Calculations on TiRh2Al3 (space group P4/mmm) with PET-OMAD-S (machine-learned potential) yield a lowest optical phonon frequency at Γ (imaginary shown as negative) of 111.7 1/cm.
With DFT (PBEsol), we obtain for Y4HfZrAs5P (space group Cm) an electronic density of states near the Fermi level (within about 0.4 eV) of 0.294 states/eV per atom and a formation energy referenced to the Cm phases of Y4Hf2As5P and Y4Zr2As5P of -0.217 meV/atom.
Calculations on Co7Cu (space group R-3m) with PET-OMat-S (machine-learned potential) yield a ΔHf of 0.04 eV atom⁻¹.
With DFT (PBEsol), we obtain for a (100) slab of CaCoPdGe2 (space group I-4m2) (thickness t = 8.1 Å) a work function φ of 3.97 eV.
Calculations on the neutral v(Ni) defect in V2NiAu (space group P4/mmm) (32-atom host supercell) with r2SCAN meta-GGA yield an electronic density of states near the Fermi level (within about 0.4 eV) of 1.001 states/eV per atom.
With r2SCAN meta-GGA, we obtain for a (100) slab of LaPtBN (space group P4/nmm) (thickness t = 3.8 Å) a calculated band gap of 0.00 eV. Experimentally, bulk LaPtBN (P4/nmm) has a band gap of 0 eV (a metal, no gap).
With rev-vdW-DF2, we obtain for the neutral V(Mo) defect in TaMo2SnS8 (space group P-6m2) (36-atom supercell, referenced to the pure elements) a formation enthalpy of 5.58 eV.
With HSE06 hybrid DFT, we obtain for a (11-20) slab of BaYZn2Ge2 (space group P-3m1) (thickness t = 8.5 Å) an electronic density of states near the Fermi level (within about 0.2 eV) of 0.595 states/eV per atom.